Calculated properties

Compound	Case	Method	Remark	Result
thermal ALD of MoSi2 on Si-terminated hexagonal MoSi2(10-11) from MoH2Cp2, then SiHCl3, then H2	doses: 10 Pa for 2 s then 100 Pa for 10 s then 100 Pa for 10 s, with 5 s purges	a mean-field microkinetic model on rev-vdW-DF2 (worse than guessing on published processes)	this model missed its lab check; growth from the precursor alone may be false; the model has no sink for the precursor's carbon, so any that stays limits growth; some by-products' volatility is assumed; no growth of MoSi2; that may be false, as this functional puts deposition too far uphill	net Mo gain per ALD cycle at a substrate temperature of 100 °C 0.00 atoms/nm²; net Si gain per ALD cycle at a substrate temperature of 100 °C 0.00 atoms/nm²
thermal ALD of Mo5Si3 on Si-terminated Mo5Si3(110) using Mo(C6H6)2 and then SiH3CH3	doses: 10 Pa for 2 s then 100 Pa for 10 s, with 5 s purges	a mean-field microkinetic model on r2SCAN+rVV10//rev-vdW-DF2 (worse than guessing on published processes)	this model missed its lab check; the model has no sink for the precursor's carbon, so any that stays limits growth; no growth of Mo5Si3, with solid C favoured; that may be false, as this functional puts deposition too far uphill; the lack of growth may be false, as a ligand can't leave in the model	net Mo gain per ALD cycle at a substrate temperature of 100 °C 0.00 atoms/nm²; net Si gain per ALD cycle at a substrate temperature of 100 °C 0.00 atoms/nm²; net Mo gain per ALD cycle at a substrate temperature of 200 °C 0.00 atoms/nm²; net Si gain per ALD cycle at a substrate temperature of 200 °C 0.00 atoms/nm²; net Mo gain per ALD cycle at a substrate temperature of 300 °C 0.00 atoms/nm²; net Si gain per ALD cycle at a substrate temperature of 300 °C 0.00 atoms/nm²
thermal ALD of Mo on Mo(110) from Mo(PhMe)2, then O2, then H2	doses: 10 Pa for 2 s then 100 Pa for 10 s then 100 Pa for 10 s, with 5 s purges	a mean-field microkinetic model on rev-vdW-DF2 (worse than guessing on published processes)	this model missed its lab check; depends on steps whose barriers are unknown; the model has no sink for the precursor's carbon, so any that stays limits growth; saturation is unsure, as dense layers rebuild the surface; self-limited growth	net Mo gain per ALD cycle at a substrate temperature of 400 °C 1.0 atoms/nm²
thermal ALD of Mo2N on Mo/N-terminated β-Mo2N(001) from Mo(N(CH3)2)4, then N2H4	doses: 10 Pa for 2 s then 100 Pa for 10 s, with 5 s purges	a mean-field microkinetic model on rev-vdW-DF2 (worse than guessing on published processes)	this model missed its lab check; the model lacks some of a nitride's states, so a lack of growth may be false; the model has no sink for the precursor's carbon, so any that stays limits growth; saturation is unsure, as dense layers rebuild the surface; no growth of Mo2N, with solid C favoured; that may be false, as this functional puts deposition too far uphill	net Mo gain per ALD cycle at a substrate temperature of 100 °C 0.00 atoms/nm²; net N gain per ALD cycle at a substrate temperature of 100 °C 0.00 atoms/nm²
thermal ALD of Mo3Si on Mo3Si(110) with Si termination, Mo((CH3)3CN)2(N(CH3)2)2 then SiH2I2	doses: 10 Pa for 2 s then 100 Pa for 10 s, with 5 s purges	a mean-field microkinetic model on rev-vdW-DF2 (worse than guessing on published processes)	this model missed its lab check; growth from the precursor alone may be false; the model has no sink for the precursor's carbon, so any that stays limits growth; some by-products' volatility is assumed; saturation is unsure, as dense layers rebuild the surface; unlimited, CVD-like growth from an endless supply of gas, off the film's composition, with solid C favoured; the precursor alone deposits more if its residues can form a compound	net Mo gain per ALD cycle at a substrate temperature of 400 °C 88 atoms/nm²; net Si gain per ALD cycle at a substrate temperature of 400 °C 180 atoms/nm²